1. Pb6Se5S [P-62m]: r²SCAN ΔH<sub>f</sub> -0.62 eV atom⁻¹
2. MgCa<sub>4</sub>Te<sub>3</sub>S<sub>2</sub> [No. 44]: SCAN (remark: doubtful: it includes the strain energy of another functional's geometry) ΔH<sub>f</sub> -1.83 eV atom⁻¹
3. Mo<sub>8</sub>NbTa<sub>2</sub> [No. 12]: r²SCAN+SOC (remark: doubtful: it includes the strain energy of another functional's geometry) ΔH<sub>f</sub> -0.11 eV atom⁻¹
4. ReZnF<sub>6</sub> [No. 148]: HSE06 ΔH<sub>f</sub> -2.36 eV atom⁻¹
5. L12 Fe3Pt [Pm-3m]: r²SCAN+rVV10 (remark: doubtful: it includes the strain energy of another functional's geometry) ΔH<sub>f</sub> -0.15 eV atom⁻¹
6. BiAcKCsTe<sub>4</sub> [No. 10]: BEEF-vdW ΔH<sub>f</sub> -1.05 eV atom⁻¹
7. WNbTa<sub>2</sub>C<sub>2</sub> [No. 156]: r²SCAN ΔH<sub>f</sub> -0.54 eV atom⁻¹
8. Hf<sub>4</sub>MgN<sub>5</sub> [No. 87]: PET-OMat-S (machine-learned potential) ΔH<sub>f</sub> -1.72 eV atom⁻¹